Computed values

tetragonal VNO<sub>5</sub> (space group P4/nmm, tetragonal) / PET-OMat-S+D3(BJ) (machine-learned potential) / volume per atom 10.7 A^3/atom
CuY3N (space group Pm-3m) / r2SCAN meta-GGA / volume per atom 21.2 A^3/atom
rhombohedral In<sub>3</sub>Al<sub>2</sub>As<sub>3</sub>Sb<sub>2</sub> (space group R3m, rhombohedral), (10-10)-plane biaxial strain: +1.5% / HSE12s+SOC / volume per atom 29.2 A^3/atom
tetragonal Ta-Ga compound Ta<sub>3</sub>Ga (space group P4/mmm, tetragonal) / GAM / volume per atom 17.3 A^3/atom
hexagonal Sc<sub>2</sub>TeSe (space group P-6m2, hexagonal), +3% axial strain in the [0001] direction / rSCAN / volume per atom 23.1 A^3/atom
tetragonal Au-Zn-Ga compound AuZn<sub>2</sub>Ga (space group P4/mmm, tetragonal) / WC / volume per atom 15.8 A^3/atom
orthorhombic ZnSiAs<sub>2</sub> (space group Pna2<sub>1</sub>, orthorhombic) / DFT (PBEsol) / volume per atom 21.3 A^3/atom
monoclinic La<sub>2</sub>Se<sub>2</sub>Po (space group C2/m, monoclinic) / r2SCAN meta-GGA / volume per atom 33.9 A^3/atom
Ag2In (space group Cmcm), -0.75% biaxial strain in the (001) plane / HSE06 hybrid DFT / volume per atom 19.1 A^3/atom
monoclinic In<sub>2</sub>AlGaTeSe<sub>3</sub> (space group Cm, monoclinic) / HSE06 hybrid DFT / volume per atom 29.5 A^3/atom
rhombohedral Si<sub>4</sub>GeSn<sub>3</sub> (space group R3m, rhombohedral), (0001)-plane biaxial strain: -1% / PET-OMAD-S (machine-learned potential) / volume per atom 24.9 A^3/atom
pyrite-type MgO<sub>2</sub>, (001)-plane biaxial strain: -2% / PET-OMat-S (machine-learned potential) / volume per atom 9.5 A^3/atom